First-principles data

Crystal	Space group	Case	Theory	Remark	Result	measured
juangodoyite Na2CuC2O6	P21/c	-	HSE06	doubtful	theoretical widest gap near the Fermi level 3.740 eV	-
WO3	P4/nmm	Rh substituting for W, 1 in 8	DD-PBE0	-	theoretical widest gap near the Fermi level 0.820 eV; theoretical gap between filled and empty levels 0.124 eV; net spin moment of the cell 3 μB; largest spin moment on one atom 0.948 μB	undoped WO3 (phase not stated): band gap = 2.8 eV (indirect, approximate)